RPBE on rescaled r²SCAN geometries run on HfB2 (P6/mmm), migration of the O interstitial (remark: not checked against measurements) finished: Em (3D diffusion, without ZPE) = 0.97 eV, activation energy for three-dimensional migration including r2SCAN zero-point energy = 0.93 eV
PBEsol on rescaled r²SCAN geometries run on MoN (Pnma), migration of the Cl interstitial, stable configuration: substitutional Cl on the N sublattice plus the ejected N atom (remark: not checked against measurements; the small cell strains the interstitial, raising its energy; the small cell strains the saddle, raising its energy; an unconverged hop may be higher; a lower path may have been missed) finished: Em (3D diffusion, without ZPE) = 5.31 eV, activation energy for three-dimensional migration including r2SCAN zero-point energy = 5.30 eV
PBEsol on rescaled r²SCAN geometries run on Nb (Im-3m), migration of the Cl interstitial (remark: not checked against measurements) finished: Em (3D diffusion, without ZPE) = 1.09 eV, activation energy for three-dimensional migration including r2SCAN zero-point energy = 1.07 eV
RPBE run on Co (Fm-3m), migration of the S interstitial, ferromagnetic state (remark: not checked against measurements) finished: Em (3D diffusion, without ZPE) = 1.30 eV, activation barrier for 3D migration including zero-point vibrational energy = 1.28 eV
r²SCAN+rVV10 on rescaled r²SCAN geometries run on RhSi (Pnma), He migration by the interstitial mechanism, on the way He takes a site of Si and pushes that atom out (remark: not checked against measurements) finished: Em (3D diffusion, without ZPE) = 1.28 eV, activation energy for three-dimensional migration including r2SCAN zero-point energy = 1.23 eV
r²SCAN+rVV10 on rescaled r²SCAN geometries run on W (Pm-3n), migration of the I interstitial (remark: not checked against measurements; the small cell strains the interstitial, raising its energy; the small cell strains the saddle, raising its energy) finished: Em (3D diffusion, without ZPE) = 0.77 eV, activation energy for three-dimensional migration including r2SCAN zero-point energy = 0.76 eV
RPBE on rescaled r²SCAN geometries run on Ti2AlN (P6_3/mmc), migration of the B interstitial (remark: not checked against measurements) finished: Em (3D diffusion, without ZPE) = 4.50 eV, activation energy for three-dimensional migration including r2SCAN zero-point energy = 4.53 eV
RPBE on rescaled r²SCAN geometries run on PtAl2 (Fm-3m), migration of the I interstitial, stable configuration: substitutional I on the Pt sublattice plus the ejected Pt atom (remark: not checked against measurements; the lowest interstitial has a host atom off its site, which may take a high barrier to reach; in the undisturbed crystal it would dissolve less, bind to vacancies much more strongly and perhaps move faster) finished: Em (3D diffusion, without ZPE) = 2.26 eV, activation energy for three-dimensional migration including r2SCAN zero-point energy = 2.26 eV